Calculated properties

Crystal  Space group  System  Theory  Theoretical band-gap energy [eV]
CuPt-ordered Ga0.5Al0.5As  -  (11-20) face, 4.0 Å thick layer  revPBE+D3(BJ)  1.80
Na2ReI6  R-3  two-dimensional structure, 1-layer-thick film  LDA  0.64